Formula & Symmetry & Case & Theory & VBM depth below vacuum [eV] \\
\hline
Cd$_3$Te$_2$S & P3m1 & (11-20) slab & r2SCAN+rVV10 & 5.65 \\
Al2SiTe & I-42d & (110) surface & r²SCAN & 5.14 \\